Crystal, Symmetry, System, Functional, Remark, Electron affinity χ [eV]
magnesium cadmium zinc telluride (Mg2CdZn2Te5), #119, "(100) face, slab thickness = 4.4 Å", TM, -, 3.21
NaGeSb, #186, "(10-10) face, slab thickness = 3.5 Å", MS-PBEl, -, 3.94
silver aluminum selenide (AgAlSe2), #156, "(11-20) face, slab thickness = 5.6 Å", mTASK, -, 2.70
indium cadmium bromide (InCdBr3), #62, "(010) face, slab thickness = 8.1 Å", WC, -, 3.06
Ag2ZnSiS4, #31, "(110) face, slab thickness = 10.0 Å", optB88-vdW, -, 3.45
Zn2NBr, #33, "(100) face, slab thickness = 6.2 Å", DFT-r2SCAN, -, 3.39
strontium calcium bismuth sulfide (Sr2Ca2Bi2S), #139, "(100) face, slab thickness = 12.9 Å", HSE12, -, 2.91
Cd2SnS2Se, #156, "(11-20) face, slab thickness = 9.9 Å", SOGGA, -, 4.28
GaAl4PAs4, #44, "(100) face, slab thickness = 8.0 Å", DFT (LDA), -, 4.38
Pb4SnSe4Te, #8, "(010) face, slab thickness = 4.3 Å", DFT-PBEsol, -, 3.38
ZrGeO4, #141, "(110) face, slab thickness = 11.9 Å", AM05, -, 3.73
vanadium cadmium bromide (V2CdBr6), -, "neutral vacant bromine site (next to 3 V) in a sheet, 27-atom host supercell", DFT-HSE06, not the ground state, 3.23
Cs2LaAgI6, P-3m1, "(10-10) surface, 7.2 Å film", PBEsol+D3, -, 2.22
cesium gold oxide (Cs3AuO), #194, "(10-10) face, slab thickness = 13.4 Å", vdW-DF3-opt1, -, 1.76
MgZnSSe, P63mc, "(10-10) surface, 6.9 Å film", N12-SX, -, 3.17
SrGeV2O8, #12, "(100) face, slab thickness = 4.2 Å", HSEsol, -, 5.20
Cd5S2Se3, #160, "(11-20) face, slab thickness = 8.5 Å", HISS, -, 3.97
barium calcium tungsten oxide (Ba2CaWO6), #12, "(010) face, slab thickness = 5.9 Å", DFT-HSE06, -, 2.00
lithium barium copper phosphide (LiBa2CuP2), #187, "(11-20) face, slab thickness = 6.4 Å", WC, -, 1.87
MoSSe, R3m, "sheet, 4 layers", r²SCAN+D3(BJ), doubtful, 3.82
Ba2MgS2I2, I4/mmm, "(100) surface, 5.0 Å film", WC, -, 2.29
Mg2Cd2HgTe5, Imm2, "(100) surface, 4.6 Å film", DFT-HSE06, -, 3.15
sodium selenide (NaSe), #194, "(11-20) face, slab thickness = 9.3 Å", DFT-HSE06, -, 3.01
cesium strontium bromide (CsSrBr3), #161, "(11-20) face, slab thickness = 4.2 Å", DFT-r2SCAN, -, 1.81